Calculations on Cs6Ni5F16 in Cmce with r2SCAN+U yield a convex hull distance ΔE<sub>hull</sub> of 3 meV per atom and a theoretical density of 4.80 g/cc.
With r2SCAN+U, we obtain for CsSrPuBr6 in P-31c an occupation n_5p per Cs atom of 6.0, an occupied Cs 5p band center relative to the valence band maximum of -7.34 eV, an occupation n_6d per Pu atom of 1.8, an occupation n_5f per Pu atom of 5.2, an occupied Pu 5f band center relative to the valence band maximum of -0.56 eV and an occupation n_4p per Br atom of 5.5.
With HSE06 hybrid DFT, we obtain for triclinic C<sub>21</sub>H<sub>14</sub>N<sub>4</sub> in P-1 a theoretical minimum vertical gap between the valence and conduction bands of 4.32 eV and a theoretical band gap with SOC of 4.28 eV.
With r2SCAN+rVV10, we obtain for orthorhombic NaBNH<sub>5</sub> in Pbca an average Bader volume of Na of 9.2 Å³, an average Bader volume of B of 3.0 Å³, an average Bader volume of N of 17.5 Å³ and an average Bader volume of H of 8.2 Å³.
With r2SCAN meta-GGA, we obtain for orthorhombic CaCuSn<sub>4</sub> in Cmcm a formation energy from the elements of -0.19 eV atom⁻¹.
With r2SCAN meta-GGA, we obtain for SrNiZr2N4 in Cmcm a formation energy from the elements of -1.31 eV atom⁻¹.
With r2SCAN meta-GGA, we obtain for rhombohedral Cr<sub>2</sub>Se<sub>3</sub> in R-3c a mean Cr spin moment together with the spin it induces in its surroundings of 3 μ_B.
With r2SCAN+rVV10, we obtain for monoclinic MgAs<sub>2</sub> in P2<sub>1</sub>/c a hole effective mass along [001] of 0.27 m0, a hole mass along the b-axis of 9.8 m0 and an effective hole mass m<sub>h</sub> along the reciprocal axis a* of 11 m0.
Calculations on triclinic CsCrP<sub>2</sub>O<sub>2</sub>Se<sub>5</sub> in P1 with r2SCAN+rVV10 shifted to the HSE06 gap yield an index of refraction at 589 nm for light polarized 21° from the c-axis of 2.45, a refractive index at 589 nm in a direction 34° from the b axis of 2.83 and a RI at 589 nm (vibration direction 42° from a) of 3.60.
With r2SCAN meta-GGA, we obtain for Y4InC2S in P-6m2 a DOS-weighted average of E − E<sub>F</sub> over occupied C 2p states of -1.39 eV, an occupation n_3p per S atom of 4.8 and a DOS-weighted average of E − E<sub>F</sub> over occupied S 3p states of -3.76 eV.
Calculations on monoclinic C<sub>8</sub>H<sub>10</sub>N<sub>4</sub> in P2<sub>1</sub>/c with r2SCAN+rVV10 yield a shortest H–N bond length of 1.01 Å, a shortest C–H bond length of 1.08 Å, a shortest C–N bond length of 1.30 Å and a nearest-neighbour spacing d(C–C) of 1.39 Å.
With r2SCAN meta-GGA, we obtain for Zr4Ni2N in Fd-3m an occupation n_4d per Zr atom of 3.0, a DOS-weighted average of E − E<sub>F</sub> over occupied Zr 4d states of -2.29 eV, an occupation n_3d per Ni atom of 8.8, a DOS-weighted average of E − E<sub>F</sub> over occupied Ni 3d states of -2.27 eV, an occupation n_2p per N atom of 4.1 and a DOS-weighted average of E − E<sub>F</sub> over occupied N 2p states of -4.80 eV.